[PBEsol ΔSCF on r2SCAN+rVV10 geometries] bare (110) face of InP, Hf atom (in C6H18HfN3; bonded to 3 N, and to P of the surface) of the adsorbed product of the step Hf(NMe2)4 → Hf(NMe2)3* + NMe2*, coverage 0.68 per nm² (remark: not checked against measurements; the product may have lower forms; less sure for a transition metal in a compound): shift of the Hf 4f7/2 core-electron binding energy (CEBE) from that of Hf bonded to 4 N in an isolated Hf(NMe2)4 molecule = 0.65 eV
[DFT-r2SCAN] diamond cubic Si, substitutional Au, charge -1 (remark: rough, as its electronic state depends on the k-points): Au–Si interatomic distance (3 closest Si neighbours) = 2.38 Å, 4th shortest Au–Si interatomic distance = 2.39 Å
[ωB97M-V//ωB97X-D3(BJ)] the gas-phase ion-pair formation e⁻ + HfO(OH) → Hf(OH)⁺ + O⁻ + e⁻ (remark: not checked against measurements; spin-contaminated): 0 K thermochemical threshold energy = 12.11 eV
[DD-r2SCAN] α-Al2O3 (space group R-3c, rhombohedral), Cd dopant on an Al site, net spin 2 μB at charge +1 and 1 μB at charge 0 (remark: such values missed their lab check): energy released on relaxing charge state +1 from the equilibrium geometry of charge state 0 to its own = 0.92 eV, Huang–Rhys factor in charge state +1, starting from the geometry of charge state 0 = 21, effective mode energy in charge state +1, one-dimensional +1/0 configuration coordinate = 30 meV, energy released on relaxing charge state 0 from the equilibrium geometry of charge state +1 to its own = 1.11 eV, Huang–Rhys factor in charge state 0, starting from the geometry of charge state +1 = 24, effective mode energy in charge state 0, one-dimensional +1/0 configuration coordinate = 35 meV